Zr13Nb3N16 (P-6m2), neutral N vacancy, N-rich
functional: r2SCAN meta-GGA
defect formation enthalpy ΔHf: 2.34 eV

BaAgGe (P6_3/mmc, no. 194), neutral barium vacancy, Ba-rich chemical potentials
functional: r2SCAN meta-GGA
defect formation enthalpy ΔHf: 3.84 eV

Ac3MnSi5 (P-62m, no. 189), neutral manganese vacancy, Mn-rich chemical potentials
functional: r2SCAN meta-GGA
defect formation enthalpy ΔHf: 0.50 eV

ordered Hf0.8Zr0.2N (I4/m, no. 87), neutral nitrogen vacancy, N-rich chemical potentials
functional: r2SCAN meta-GGA
defect formation enthalpy ΔHf: 3.26 eV

HfTaC2 (R-3m, no. 166), neutral hafnium vacancy, Hf-rich chemical potentials
functional: r2SCAN meta-GGA
defect formation enthalpy ΔHf: 5.84 eV

PbAl4O7 (C2/c, no. 15), neutral oxygen vacancy, O-rich chemical potentials
functional: r2SCAN meta-GGA
defect formation enthalpy ΔHf: 6.18 eV

Mn8Sb15AsO33 (Pm), neutral O vacancy, O-rich
functional: r2SCAN+U
defect formation enthalpy ΔHf: 0.45 eV

Pt3Sb2 (Ibam, no. 72), neutral platinum vacancy, Pt-rich chemical potentials
functional: r2SCAN meta-GGA
defect formation enthalpy ΔHf: 0.82 eV

Hf3NiPt2 (Pnma, no. 62), neutral nickel vacancy, Ni-rich chemical potentials
functional: r2SCAN meta-GGA
defect formation enthalpy ΔHf: 2.28 eV

Y5TaWO12 (P-1, no. 2), neutral tungsten vacancy, W-rich chemical potentials
functional: r2SCAN meta-GGA
defect formation enthalpy ΔHf: -0.67 eV

NaBa3CaSiS4 (I-4, no. 82), neutral sulfur vacancy, S-rich chemical potentials
functional: r2SCAN meta-GGA
defect formation enthalpy ΔHf: 4.88 eV

KBa6SrBi3Te3 (R3, no. 146), neutral tellurium vacancy, Te-rich chemical potentials
functional: r2SCAN+rVV10
defect formation enthalpy ΔHf: 4.58 eV

Ni17Al12Si20 (I-43m, no. 217), neutral nickel vacancy, Ni-rich chemical potentials
functional: r2SCAN meta-GGA
defect formation enthalpy ΔHf: 0.26 eV

ordered Sc2Te0.5S2.5 (C2/m, no. 12), neutral scandium vacancy, Sc-rich chemical potentials
functional: r2SCAN meta-GGA
defect formation enthalpy ΔHf: 6.04 eV

TiNi2Pt (Cmcm, no. 63), neutral nickel vacancy, Ni-rich chemical potentials
functional: r2SCAN meta-GGA
defect formation enthalpy ΔHf: 1.62 eV

Sr4SmAsS4 (I4/m, no. 87), neutral sulfur vacancy, S-rich chemical potentials
functional: r2SCAN+rVV10
defect formation enthalpy ΔHf: 5.36 eV